Simulation summary

| formula | case | functional | remark | electrostatic potential difference (vacuum above minus vacuum below) [mV] | interlayer shear mode frequency in the rigid-layer approximation [cm⁻¹] | rigid-layer breathing mode frequency [cm⁻¹] |
|---|---|---|---|---|---|---|
| a bilayer of HfSSe (S-Hf-Se from the bottom) on GaSe in AbbA BcA stacking | sites lettered from the bottom, anions in capitals, strained to a common lattice | optB86b-vdW | not checked against measurements | -49.8 | 13.5 | 27.5 |